Calculated properties

- Hf5Sn3 on InGaP2(001): r2SCAN with HSE06 band edges (remark: this method failed its lab check) electron barrier 0.64 eV, hole barrier 1.09 eV
- SiO2/Si(001) abrupt interface with Te substituted for Si, incorporated dose: 1.69x10^14 at/cm2: DFT (r2SCAN) (remark: another sort of site lies lower; energies inside the oxide are probably several eV too high; a lone dopant may differ; an idealized interface; this method failed its lab check) energy relative to the main interface site (in place of Si, in the interior of Si) 0.29 eV, energy relative to the main interface site (in place of Si, in the sixth atomic layer of Si) 0.28 eV, energy relative to the main interface site (in place of Si, in the third atomic layer of Si) 0.00 eV, energy relative to the main interface site (in place of Si, in the second atomic layer of Si) 0.04 eV, energy relative to the main interface site (in place of Si, in the first atomic layer of Si) 3.05 eV, energy relative to the main interface site (in place of O, in the interface) -0.64 eV
- Pd(111)/NaF(110) interface: r2SCAN+rVV10 (remark: this method failed a lab check: a work of adhesion's change between two substrates) work of separation 0.65 J/m², work of adhesion (at most twice the metal's surface energy) 0.65 J/m², contact angle 131 degrees
- I-42m Zr3GeO8(001) on P-3m1 Ge2As2Te5(0001): r2SCAN+rVV10 work of separation 0.33 J/m², shortest distance across 3.27 Å, interface dipole 0.16 eV